Calculated properties

indium gallium oxide (amorphous, 1 In per 5 Ga), O atom (neighbours Ga at 1.85 Å (which has 4 O), Ga at 1.88 Å (4 O), Ga at 1.97 Å (4 O); 2.48 Å from the defect) at an O vacancy (charge +2; the missing O was bonded to 4 Ga; nearest metals Ga at 2.1 Å, Ga at 2.3 Å, Ga at 2.4 Å, Ga at 2.7 Å and Ga at 3.1 Å), broadening = 1 eV, energy calibrated to expt. ZnO peak; LAK with a full core hole on r²SCAN geometries (remark: such values missed their lab check; a learned potential made the glass; includes a lasting rearrangement of the glass); oxygen K-edge XAS onset (0.25 Mb cross-section threshold): 532.70 eV; E_centroid (O K-edge XAS, 528–548 eV): 538.63 eV; location of the 1st of 4 maxima in the O K-edge absorption cross-section: 534.4 eV; energy of the 2nd of 4 peaks in the O K-edge XANES: 536.8 eV; O K-edge absorption peak energy (3rd of 4 peaks): 541.0 eV; O K-edge XANES peak energy (peak 4 of 4): 546.1 eV
attack of OH⁻, accompanied by N(CH3)4⁺, that cleaves the Si–N bond of Si(CH3)(OH)2-NHSiH3 (a molecular model of SiCN) in water, 3 extra explicit H2O, [preassociated etchant] = 1 M, associative mechanism; LC-ωPBE-D3(BJ)/SMD//B3LYP-D4 (remark: this method missed its lab check; ωB97M-V's Si-N barriers are far below those from measured etch rates); free energy of activation ΔG_act (25 °C, max. rise from reactants or any prior minimum): 72.7 kJ mol⁻¹; log10 of the per-bond transition state theory rate in s⁻¹ at 25 °C with 1 M preformed etchant complex: 0.1